Within CCSD(T)//PBE0-D3(BJ), the gas-phase reaction CoCp(C2H4)2 → Co(C2H4)2 + Cp (remark: not checked against measurements; a large T1 diagnostic; the program warned about an electronic state) is found to have a BDE_298 of 345.7 kJ/mol. the gas-phase dissociation Ta(SiMe3)Cl4⁺ (rearranged) → TaCl4 + SiMe3⁺ was studied in ωB97M-V//ωB97X-D3(BJ) (remark: not checked against measurements), where its dissociation energy at 0 K equals 1.07 eV. Within r2SCAN+rVV10, the etch step (*N)2(*NH)SiF + H2O(g) → (*N)2SiF(OH)···*NH2 (H2O adding across the Si-N back bond (to *NH); biaxially strained by +4%) on β-Si₃N₄(0001) with 6.0 × 10¹⁴ NH₂/cm² and 6.0 × 10¹⁴ NH/cm² (1.62 nm² cell) (remark: charges from the smooth valence density) is found to have a Bader charge QB (reacting Si, TS) of 3.13 e, a Bader charge QB (reacting N, TS) of -1.91 e, a Bader charge QB (reacting O, TS) of -1.41 e and a Bader charge QB (reacting H, TS) of 0.58 e. Within LAK on r2SCAN geometries, a Zn atom (bonded to 4 O; 2.45 Å from the defect) at interstitial H (charge -1; as a hydroxyl; nearest metals Zn at 2.4 Å, Zn at 2.5 Å, In at 2.5 Å, In at 2.9 Å and In at 3.3 Å) in amorphous InGaZnO_x (In/Ga/Zn molar ratio 5/1/3) (remark: such values missed their lab check; a learned potential made the glass; it may ionize in a larger cell; metals trap two of the electrons, and in HSE06 such forms are almost never as stable as charge +1; includes a lasting rearrangement of the glass) is found to have a ⁶⁷Zn C_Q of 18.4 MHz. Within rev-vdW-DF2, H₂ on F-precovered Mo(110) (10.7 F/nm²) (1.12 nm² cell) (remark: this method missed its lab check on clean surfaces; an adsorbed state may be short-lived; the layer has a lower arrangement that the search missed) is found to have an adsorption energy E_ads (negative = bound) of -0.30 eV. Within r2SCAN with semicore states, a Zn atom (bonded to 4 O at 1.89 to 2.06 Å) in amorphous GaZnO_x (Ga/Zn = 1/5) (defect-free, quenched sample 1) (remark: such values missed their lab check; a learned potential made the glass) is found to have a ⁶⁷Zn C_Q of -27.3 MHz. The V_Si–F complex in titanium disilicide (TiSi₂) in #70 (F next to 2 Ti and 1 Si) was studied in RPBE on rescaled r2SCAN geometries (remark: not checked against measurements), where its interstitial F–vacancy binding energy without zero-point correction (positive = attractive) equals 2.93 eV and its vacancy trap binding energy for the fluorine interstitial (attraction positive, r2SCAN ZPVE included) equals 2.94 eV. Within harmonic transition-state theory on optB88-vdW//rev-vdW-DF2, the formation of C₂H₆* and Zn* from Zn(C₂H₅)* and H* on Rh(111) (remark: the same calculation in rev-vdW-DF2 missed its lab check on barriers; a lower path, on which other bonds change too, may exist) is found to have a log₁₀(k1/s⁻¹), forward step, per site with θ = 1 for each adsorbed reactant, T = 200 °C of 0.3, a log₁₀(k1/s⁻¹), forward step, per site with θ = 1 for each adsorbed reactant, T = 300 °C of 2.4, a log₁₀(k1/s⁻¹), forward step, per site with θ = 1 for each adsorbed reactant, T = 400 °C of 4.0 and a log10 of the reverse rate coefficient in s⁻¹ per surface site at 300 °C, for unit coverages of the reacting species of 0.7. Within HSE06, a Ga-site vacancy in 3C-gallium monophosphide (charge -1, spin 1, about C3v symmetry, nucleus: Ga with 4 P at 2.33 to 2.39 Å, 4.44 Å from the atom with the most spin, mean of 3 alike) (remark: rough, as it's sensitive to the k-mesh; the isotropic part lacks core polarization) is found to have a ⁶⁹Ga isotropic hyperfine coupling of 5.29 MHz and an axial hyperfine coupling constant b of ⁶⁹Ga (with A∥ = a + 2b) of 1.00 MHz. Within rev-vdW-DF2, Pt(CH3)3Cp adsorbed on Si-terminated PtSi(011) (axes b < a < c) (remark: this method missed its lab check) is found to have a formation energy (against Pt(CH3)3Cp(g)) of -0.83 eV and a formation energy, ΔE_form, using solid Pt, CH₄ gas and H₂ gas as references of 8.51 eV. Within rev-vdW-DF2, Mo(HF)NF₄ on Mo/N-terminated β-Mo₂N(001) (remark: this method missed its lab check; some starts fell apart, so it may be short-lived) is found to have an energy of formation from Mo(s), HF(g), NH₃(g) and H₂(g) of -4.30 eV. Within RPBE on rescaled r2SCAN geometries, a free-standing [111] NW (diameter 0.44 nm) of iridium (Ir) in #225 (7 atoms per repeat, 300 K, current along the wire) (remark: not checked against measurements; gapped, so only thermal carriers conduct and the value is very unsure) is found to have a ballistic conductance Gb of 0.226 G₀, an area-normalized ballistic conductance of 0.115 ×10¹⁵ S/m², a ballistic conductance per area normalized to the bulk value of 0.0611, a bulk-normalized conductivity (CRTA, same τ as bulk) of 0.0078 and a majority-spin fraction of the ballistic conductance of 4.0 %.